DFT results

## Au3ScLuLa (space group I4/mmm)
HISS results
computed band gap: 0.00 eV

## VTi2C3 (space group P4/mmm)
r2SCAN meta-GGA results
energy of formation: -0.88 eV per atom

## Zr2ScN3 (space group P-3m1)
DFT (PBEsol) results
resistivity at 300 K: 13.9 μΩ cm

## Cd2CaK2Te4 (space group C2/m)
r2SCAN meta-GGA results
mean electron mass: 0.26 electron masses

## kesterite Cu2ZnSnSe4 (space group I-4), -0.5% biaxial strain in the (100) plane
PET-OMat-S (machine-learned potential) results
energy relative to the unstrained cell: 0.262 meV/atom
mean in-plane stress, positive in tension: -0.339 GPa

## GaPt2Ca2 (space group Immm)
DFT (PBEsol) results
bulk modulus: 89 GPa

## NaLaPbSeTe2 (space group Cmcm)
DFT (PBEsol) results
volume: 30.2 Å³ per atom

## ScInAlN3 (space group P3m1), +2% biaxial strain in the (0001) plane
HSE06 hybrid DFT results
computed band gap: 2.92 eV